Computed values

Within rev-vdW-DF2, the (0001) surface of HgF2 (P-3m1) is found to have an ionization energy of 8.3 eV.

Within r2SCAN+rVV10, the (010) face of orthorhombic BaSi2O5 (Pmn21, #31) is found to have an ionization energy of 5.0 eV.

Within r2SCAN+rVV10, the (0001) face of trigonal Pb2CdO3 (P-3, #147) is found to have an ionization energy of 4.5 eV.

Within r²SCAN, the (110) face of orthorhombic ScOF (Fddd, #70) is found to have an ionization energy of 7.5 eV.

The (010) face of monoclinic YTaON2 (Cc, #9) was studied in r²SCAN, where its ionization energy equals 5.2 eV.

Within r2SCAN+rVV10, the (0001) face of rhombohedral Lu3InSe6 (R-3, #148) is found to have an ionization energy of 6.5 eV.

The (0001) face of rhombohedral Ba2CeAs2H2 (R-3m, #166) was studied in r2SCAN+rVV10, where its ionization energy equals 3.6 eV.

Within r2SCAN+rVV10, the (010) face of orthorhombic BaBe2Se3 (Cmcm, #63) is found to have an ionization energy of 4.9 eV.

Within r2SCAN+rVV10, the (001) face of monoclinic Na3TaCl2F6 (P21, #4) is found to have an ionization energy of 8.6 eV.

The (0001) face of hexagonal LiNbO2 (P63/mmc, #194) was studied in r²SCAN, where its ionization energy equals 1.3 eV.

The (0001) face of rhombohedral Sc2Po3 (R-3m, #166) was studied in r2SCAN+rVV10, where its ionization energy equals 5.0 eV.

Within r2SCAN+rVV10, the (11-20) face of trigonal HgZnSeS (P3m1, #156) is found to have an ionization energy of 5.8 eV.